{"compound": "O4TiW(1 1 0) surface", "space_group": "Pmc2_1, #26", "system": "film 7.2 angstroms in thickness", "method": "HSE", "calculated band gap [eV]": 1.11}
{"compound": "ScSiZr(1 0 0) surface", "space_group": "P4/nmm, #129", "system": "film 8.0 angstroms in thickness", "method": "HSE", "calculated band gap [eV]": 0.00}
{"compound": "CdCsLiTe2", "space_group": "I-4m2, #119", "method": "mBEEF", "calculated band gap [eV]": 2.11}
{"compound": "CeKS4Si", "space_group": "P2_1, #4", "system": "substitutional P on the S site (PS) (site 2 of 4), 12.5% P-doped", "method": "r²SCAN", "net spin moment of the cell [μB]": 1, "largest spin moment on one atom [μB]": 0.671}